Simulation summary

amorphous InZnO_x (In/Zn = 2/1), O atom (neighbours In at 2.08 Å (which has 6 O), In at 2.10 Å (5 O), In at 2.23 Å (3 O); 2.43 Å from the defect) at an O vacancy with one H 3.1 Å away (charge -1; as H on metal; the missing O was bonded to 3 In; the metals nearest to the vacant site are In at 1.5 Å, In at 2.1 Å, In at 2.4 Å, Zn at 2.4 Å and In at 3.6 Å); LAK on r²SCAN geometries (remark: such values missed their lab check; a learned potential made the glass; it may ionize in a larger cell; metals trap two of the electrons, and in HSE06 such forms are almost never as stable as charge +1; includes a lasting rearrangement of the glass); NQCC C_Q for ¹⁷O 4.79 MHz; quadrupole asymmetry parameter η 0.28
a-Ga2O3, O atom (bonded to 3 Ga; 3.69 Å from the defect) at an O vacancy (charge 0; the missing O was bonded to 3 Ga; nearest metals Ga at 1.5 Å, Ga at 1.6 Å, Ga at 2.1 Å, Ga at 3.2 Å and Ga at 3.4 Å); HSE06 on r²SCAN geometries (remark: such values missed their lab check; a learned potential made the glass); NQCC C_Q for ¹⁷O 6.80 MHz